First-principles data

SOGGA predicts that La3NiInSbS6 (P1, #1) (near configuration) (remark: not the ground state; doubtful: it includes the strain energy of another functional's geometry) has a pair association energy (negative favors association) of -2.475 eV.
optPBE-vdW gives a (001) slab of CeSbTe (~9 Å thick, outermost Te replaced by Se) a net magnetic moment μ of 0.28 μ_B/atom.
PET-OMAD-S (machine-learned potential) predicts that ZrNb3Al2C2(11-20) (P3m1, #156) (slab thickness = 6.3 Å) has a γ_surf of 2.47 J/m2.
r2SCAN meta-GGA gives a platinum dopant on a gallium site in Nb2GaC MAX phase (substitution level 1/8) an electronic density of states near the Fermi level (within about 0.4 eV) of 0.387 states/eV per atom.
CAM-B3LYP gives the neutral sulfur self-interstitial in Pb6SSe4Te (P1, #1) (periodic cell with 36 atoms) (remark: doubtful) a calculated largest energy gap near the Fermi level of 3.260 eV and a calculated energy of the lowest unoccupied state relative to the highest occupied state of 3.260 eV.
PBEsol+DMFT gives RhCu3(100) (I4/mmm, #139) (slab thickness = 7.3 Å) a long-time d-shell moment in the paramagnet (maximum over sites) of 0.268 μB, a largest instantaneous d-shell moment m_inst of 1.141 μB and an effective mass enhancement of 1.241.
r2SCAN meta-GGA predicts that a neutral phosphorus vacancy defect (site 2 of 2) in In7P2Sb5 (Cm, #8) (relative to the pure elements, supercell of 42 atoms) has a formation energy E_f of 2.23 eV.
SevenNet-l3i5 (machine-learned potential) predicts that a hafnium dopant on a tantalum site in CrB-type TaB (substitution level 1/14) has a substitution energy E_sub of 0.08 eV.
r2SCAN meta-GGA gives MgCd3SSe3(010) (Cm, #8) (slab thickness = 8.5 Å) a γ_surf of 0.38 J/m2.
PET-OMAD-S (machine-learned potential) predicts that the (010) surface of Ag2Pd3Sn (C2/m) (6.2 Å film) has a γ_surf of 1.29 J/m2.
HSE06 hybrid DFT gives the (001) surface of KCuS (Pnma) (12.4 Å film) an E_vac − E_CBM of 2.28 eV.
HSE06 hybrid DFT gives Ag2In3(100) (P4/mbm, #127) (slab thickness = 11.2 Å) (remark: doubtful) a work function φ of 4.09 eV.